First-principles data

La_Ba (next to 12 Ba) in Ba3Sr (space group P-6m2) (1 out of 27) was studied in DFT (PBEsol), where its density of states N(E) averaged over approximately EF ± 0.4 eV equals 1.642 states/eV per atom.
Within r2SCAN meta-GGA, the (11-20) surface of CuCoS2 (space group R-3m) (14.9 Å thick) is found to have a conduction band minimum below the vacuum level of 5.25 eV.
Within HSE06 hybrid DFT, Nb3Mo3Al2C4 (space group P3m1) is found to have a density of states N(E) averaged over approximately EF ± 0.4 eV of 0.437 states/eV per atom.
The (11-20) surface of RbHS (space group R3m) (10.3 Å thick) was studied in optB86b-vdW (remark: doubtful: it includes the strain energy of another functional's geometry), where its surface formation energy equals 0.28 J m⁻².
The (11-20) surface of ScSnO2 (space group R-3m) (6.4 Å thick) was studied in HSE06 hybrid DFT, where its calculated energy gap equals 0.43 eV.
Within PBEsol+DMFT, TiIrCo4 (space group F-43m) is found to have a largest paramagnetic-state d-shell local moment at long times of 0.657 μ_B, a max. instantaneous d moment of 1.604 μ_B and a mass enhancement m*/m of 1.870.
Within r2SCAN meta-GGA, the (110) surface of La2YCu3O6 (space group C2/m) (10.8 Å thick) is found to have a conduction band minimum below the vacuum level of 1.34 eV.
Neutral Mg_Pd in SrMg4Pd2 (space group P42/mnm) (28-atom supercell, referenced to the pure elements) was studied in r2SCAN meta-GGA, where its E_form equals 1.95 eV.
Neutral Mg_Ni in MgLaNi4 (space group F-43m) (24 atoms/cell) was studied in r2SCAN meta-GGA, where its density of states N(E) averaged over approximately EF ± 0.4 eV equals 0.704 states/eV per atom.
Within DFT (PBEsol), the (110) surface of VIrAl2 (space group Fm-3m) (6.4 Å film) is found to have a density of states N(E) averaged over approximately EF ± 0.2 eV of 0.839 states/eV per atom, a DOS spin polarization near EF of 52.83 %, a largest on-site spin moment of 2.101 μ_B, a MAE (positive for easy axis) of -0.283 meV atom⁻¹, a magnetocrystalline anisotropy energy per unit film area (positive for an easy axis) of -2.109 mJ/m² and an orbital part of the moment on the most strongly magnetic element of 0.042 μ_B.
In substituting for Pd (site 2 of 3) in Zr3Pd4 (space group R-3) (1 in 16) was studied in AM05, where its density of states N(E) averaged over approximately EF ± 0.4 eV equals 0.858 states/eV per atom.
Within MACE-MPA-0 (machine-learned potential), Zr_In in InSb-I (1 out of 16) is found to have a substitution energy E_sub of 0.54 eV.